Relaxed structures from a DFT study of B on Al's site next to Si on Al's site in AlN (P63mc)

They can include metastable forms, forms that only their symmetry keeps from distorting, and reference structures, such as a clean host or a free molecule. Many lattices were held, and may come from another functional. Learned potentials proposed many of the starting structures, and made any amorphous part.

A supercell with the defect (78 Al, 1 B, 80 N and 1 Si atoms, net moment 1 μB), relaxed in HSE06:
160
Lattice="-12.4285 0 0 6.2142 -5.3817 9.9579 -1.5536 13.4542 0" pbc="T T T"
Al -12.384 1.679 0.012
Al -9.282 1.714 0.042
Al -6.197 1.815 0.002
Al -3.112 1.773 0.005
Al -10.87 4.449 0.003
Al -7.776 4.478 0.001
Al -4.653 4.479 0.001
Al -1.535 4.45 0.001
Al -3.112 7.149 -0.001
Al -10.94 9.932 0.01
Al -7.797 9.886 0.005
Al -9.382 12.629 0.043
Al -6.26 12.58 0.01
B -11.818 12.903 0.241
N -10.782 -0.845 1.72
N -1.563 -0.895 1.771
N -7.725 -0.889 1.942
N -4.654 -0.893 1.907
N -9.292 1.825 1.939
N -6.2 1.803 1.906
N -3.102 1.79 1.899
N 0.011 1.771 1.901
N -10.875 4.48 1.903
N -7.761 4.493 1.901
N -4.654 4.484 1.9
N -1.548 4.473 1.902
N -9.329 7.182 1.899
N -6.213 7.177 1.893
N -3.107 7.169 1.9
N -0.005 7.176 1.897
N -10.88 9.882 1.905
N -7.766 9.867 1.904
N -4.66 9.866 1.89
N -1.553 9.865 1.881
Al -1.491 11.686 2.334
Al -10.838 0.906 2.473
Al -7.751 0.905 2.512
Al -4.659 0.899 2.502
Al -1.55 0.9 2.473
Al -9.313 3.606 2.503
Al -6.21 3.596 2.499
Al -3.106 3.588 2.495
Al 0.005 3.577 2.487
Al -10.883 6.278 2.483
Al -7.77 6.285 2.482
Al -4.662 6.279 2.491
Al -1.555 6.274 2.489
Al -9.326 8.978 2.485
Al -6.216 8.966 2.487
Al -3.104 8.969 2.481
Al -0.001 8.972 2.477
Al -10.847 11.68 2.473
Al -7.751 11.653 2.51
Al -4.663 11.65 2.473
N 0.019 -1.765 4.284
N -9.321 -1.788 4.378
N -6.199 -1.807 4.413
N -3.09 -1.795 4.371
N -7.756 0.899 4.409
N -4.657 0.894 4.4
N -1.555 0.886 4.369
N 1.56 0.893 4.374
N -9.324 3.597 4.404
N -6.213 3.593 4.401
N -3.113 3.588 4.397
N -0.004 3.583 4.391
N -7.775 6.279 4.378
N -4.668 6.281 4.389
N -1.563 6.278 4.393
N 1.54 6.278 4.385
N -9.318 8.975 4.389
N -6.212 8.964 4.387
N -3.107 8.972 4.382
N 0.003 8.971 4.38
Al -1.549 9.889 4.93
Al -7.757 -0.901 4.98
Al -4.647 -0.902 4.988
Al -1.535 -0.905 4.96
Al 1.557 -0.895 4.965
Al -9.317 1.796 4.976
Al -6.208 1.799 4.993
Al -3.106 1.793 4.983
Al 0.002 1.787 4.968
Al -7.77 4.492 4.991
Al -4.664 4.496 4.998
Al -1.558 4.486 4.984
Al 1.548 4.487 4.984
Al -9.329 7.173 4.961
Al -6.227 7.168 4.984
Al -3.119 7.177 4.986
Al -0.011 7.178 4.978
Al -7.758 9.851 4.998
Al -4.663 9.859 4.981
Al 1.555 9.868 4.968
N 0.006 -3.571 6.836
N -9.347 7.172 6.847
N -6.203 -3.621 6.916
N -3.122 -3.607 6.885
N 3.115 -3.594 6.88
N -7.757 -0.912 6.884
N -4.653 -0.909 6.889
N -1.552 -0.907 6.865
N 1.556 -0.903 6.866
N -6.212 1.794 6.891
N -3.11 1.798 6.885
N -0.005 1.79 6.873
N 3.105 1.784 6.876
N -7.778 4.481 6.885
N -4.672 4.507 6.905
N -1.566 4.489 6.886
N 1.541 4.489 6.893
N -6.255 7.152 6.874
N -3.137 7.177 6.89
N -0.018 7.175 6.887
Al -6.205 -1.82 7.476
Al -3.103 -1.817 7.482
Al 0.003 -1.794 7.466
Al 3.112 -1.8 7.463
Al -7.767 0.888 7.467
Al -4.662 0.889 7.475
Al -1.559 0.892 7.467
Al 1.551 0.892 7.463
Al -6.226 3.595 7.476
Al -3.124 3.599 7.479
Al -0.015 3.588 7.467
Al 3.1 3.581 7.472
Al -7.809 6.277 7.51
Al -4.715 6.309 7.516
Al -1.583 6.286 7.482
Al 1.546 6.288 7.456
Al -6.207 8.905 7.518
Al 3.104 8.938 7.451
Al -3.095 8.98 7.454
Al -0.008 8.976 7.455
N -1.491 -4.449 9.335
N 4.368 6.22 9.347
N -4.609 -4.654 9.438
N 4.646 -4.617 9.395
N 1.556 -4.477 9.36
N -6.203 -1.88 9.38
N -3.104 -1.836 9.381
N 0.007 -1.781 9.364
N 3.12 -1.82 9.367
N -4.672 0.879 9.375
N -1.57 0.902 9.367
N 1.545 0.884 9.363
N 4.662 0.868 9.369
N 3.074 3.543 9.367
N -6.246 3.601 9.373
N -3.154 3.624 9.38
N -0.02 3.604 9.368
N -1.594 6.3 9.383
N 1.559 6.335 9.402
N -4.785 6.393 9.436
Al 4.611 4.492 9.937
Si 3.076 7.131 9.933
Al -6.224 1.796 9.954
Al -3.129 1.809 9.957
Al -0.008 1.795 9.952
Al 1.55 4.475 9.951
